Calculated properties

[scalar-relativistic r2SCAN] isolated neutral Re–Re diatomic system, interaction energy as a fraction of the bare internuclear repulsion, lowest state identified (remark: not checked against measurements; lacks spin-orbit coupling, which matters here): ratio of the interatomic potential to the unscreened nuclear Coulomb repulsion at 1.8 Å = -2.27e-05, ratio of the interatomic potential to the unscreened nuclear Coulomb repulsion at 2 Å = -7.38e-05
[RPBE//rev-vdW-DF2] bimolecular surface reaction of Al(CH₃)₃ and RuCl₄ adsorbates to Al(CH₃)₃Cl and RuCl₃ adsorbates on the (0001) face of ruthenium (remark: this method puts whole depositions too far uphill; a bond is so stretched that an adsorbate may be little more than its pieces): reaction energy with each species adsorbed separately = -0.44 eV
[LAK on r2SCAN geometries] a-InGaZnO (In:Ga:Zn = 1:1:2), Ga atom (bonded to 4 O; 3.91 Å from the defect) at interstitial H (charge +1; as a hydroxyl; nearest metals In at 2.5 Å, Zn at 2.5 Å, In at 2.7 Å, In at 2.7 Å and Zn at 2.7 Å) (remark: such values missed their lab check; a learned potential made the glass): ⁷¹Ga C_Q = 24.2 MHz
[PBE0-D3(BJ)//ωB97X-D3(BJ)] the gas-phase dissociative electron attachment e⁻ + C2Cl4 → CCl2⁻ + CCl2, parent molecule: tetrachloroethylene (remark: not checked against measurements): minimum energy thermochemically required for the reaction at 0 K = 3.42 eV
[ωB97M-V//ωB97X-D3(BJ)] reaction FeCl(CO)₃(g) + e⁻ → FeCl(CO)₂⁻(g) + CO⁺(g) + e⁻ (remark: not checked against measurements; the double hybrid and the other functionals disagree; a ground state's spin is unsure; spin-contaminated): minimum energy thermochemically required for the reaction at 0 K = 12.90 eV
[HSE] β-Ga₂O₃, W-for-Ga substitution, charge +2, spin 1/2, on the Ga site with 6 O at a mean 2.00 Å, about Cs symmetry, nucleus: Ga with 6 O at 1.90 to 2.12 Å, 3.14 Å from the atom with the most spin, mean of 2 alike: ⁶⁹Ga nuclear quadrupole coupling eQV_zz/h = 13.6 MHz, ηQ = 0.44, Voronoi spin population of the atom = 0.014 electrons, integrated s spin density inside the atomic PAW sphere = 0.010 electrons, site-projected net spin of p character (PAW sphere) = 0.006 electrons, integrated d spin density inside the atomic PAW sphere = 0.001 electrons
[rev-vdW-DF2] dissociation step *Al(C₂H₅)₂F → *Al(C₂H₅)F + *C₂H₅ on the (110) facet of CoAl terminated by both Al and Co (remark: this method missed its lab check): activation energy from the adsorbed reactant = 0.00 eV, transition-state level on the energy profile, with the gas-phase reactant as zero = -1.81 eV
[optB88-vdW//rev-vdW-DF2] CoSi₂(110), Co/Si-terminated: Si₂H₆* → 2 SiH₃* (remark: the same calculation in rev-vdW-DF2 missed its lab check; it probably has a faster way to split; no saddle was found on the path; a reactant or product has no intact minimum): maximum energy along the proposed reaction path, relative to the gas-phase reactant = -0.35 eV
[r2SCAN-D4//ωB97X-D3(BJ)] the product complex of the gas-phase silylation Ta((CH3)3CN)(N(CH3)2)3 + Si2H6 → Ta((CH3)3CN)(N(CH3)2)2(SiH3) + SiH3N(CH3)2, singlet (remark: not checked against measurements): relative enthalpy at 298 K (vs. separated reactants) = 9.4 kJ mol⁻¹
[r2SCAN+rVV10] slab model of the tetragonal ZrO₂ (112) surface (P42/nmc, free-standing, 16 cation layers), clean slab, indexed to a 3.6 × 3.6 × 5.2 Å bulk cell (remark: not checked against measurements): effective co-ordination number of cation layer 7, counting inwards from each face and averaging the two = 6.7, effective co-ordination number of cation layer 8, counting inwards from each face and averaging the two = 6.6
[r²SCAN] amorphous In2O3, In atom (bonded to 6 O; 2.55 Å from the defect) at interstitial H (charge -1; as a hydroxyl; nearest metals In at 2.3 Å, In at 2.6 Å, In at 2.7 Å, In at 2.8 Å and In at 3.0 Å) (remark: such values missed their lab check, which had only other elements; a learned potential made the glass; it may ionize in a larger cell; metals trap two of the electrons, and in HSE06 such forms are almost never as stable as charge +1; includes a lasting rearrangement of the glass): ¹¹⁵In quadrupolar coupling constant C_Q = 71 MHz, asymmetry parameter η of the electric field gradient tensor = 0.66
[rev-vdW-DF2//r2SCAN+rVV10] clean Cu(111) surface, reaction Hf(NEtMe)4 → Hf(NEtMe)3* + NEtMe* (Hf(NEtMe)4 = tetrakis(ethylmethylamido)hafnium) at a full inhibitor layer of pyridine (bound by pyridine → C5H4N* + ½ H2; 4.7 per nm²), less one molecule per cell,, 1.48 nm² of surface per supercell (remark: not checked against measurements; from a constrained structure, not a true saddle): saddle-point energy relative to the isolated reactants = 2.31 eV, Ea from the adsorbed state = 3.20 eV, change in transition-state energy on inhibition, inhibited minus uninhibited, most favourable site on each surface = 3.17 eV
[r²SCAN] amorphous In-Ga-Zn oxide (In:Ga:Zn = 3:1:1), O atom (neighbours Ga at 1.89 Å (which has 5 O), In at 2.03 Å (4 O), In at 2.17 Å (5 O); 2.61 Å from the defect) at an O vacancy (charge +2; the missing O was bonded to 4 In; nearest metals In at 2.4 Å, Ga at 2.4 Å, In at 2.6 Å, In at 2.7 Å and In at 2.7 Å) (remark: not checked against measurements; a learned potential made the glass; the structure isn't a minimum in HSE06; without the cell's charged background, about 0.2 eV higher per unit of positive charge; with the core hole its sign may differ): ΔEB(O 1s, initial state) with respect to the pristine-film O average = 0.81 eV, O 1s binding energy shift without final-state effects, relative to the same atom in the absence of the defect = 0.84 eV
[a collision-limit estimate on ωB97M-V//PBE0-D3(BJ)] gas-phase reaction BCl2(NMe2) → BCl(NMe2) + Cl (remark: not checked against measurements): upper-bound log10 k(p→∞) at 200 °C, with k in s⁻¹ = -38.8, upper-bound log10 k(p→∞) at 300 °C, with k in s⁻¹ = -29.0, upper-bound log10 k(p→∞) at 400 °C, with k in s⁻¹ = -22.1
[r2SCAN on r2SCAN+rVV10 geometries] bare tetragonal W2N(001), of the β-Mo2N type, surface W atom (bonded to 2 N; 0.4 Å below the surface's top heavy atom; one of 8 alike) (remark: the surface is metastable, as it has a lower form): Bader atomic charge q(W) in the electronic ground state = 0.65 e, final-state Bader charge of W, including the core-hole charge = 0.16 e
[r2SCAN-D4//ωB97X-D3(BJ)] gas-phase dissociative electron attachment e⁻ + SnH2(OMe2) → SnH2⁻ + Me2O (remark: not checked against measurements): minimum energy thermochemically required for the reaction at 0 K = -0.66 eV